crystal; space group; case; functional; remark; volume [Å^3/atom]
ScCr2Ge2; I4/mmm; (001)-plane biaxial strain: -1%; SOGGA; -; 15.3
CoPd4Zn; P4/mmm; at 6 GPa; r²SCAN; doubtful: the cell isn't fully relaxed; 13.6
CuAg5As2S8; C2; external pressure of 0.5 GPa; GGA-PBEsol; -; 20.9
ZrPd6Ga; Amm2; -; PET-OMAD-S (machine-learned potential); -; 15.0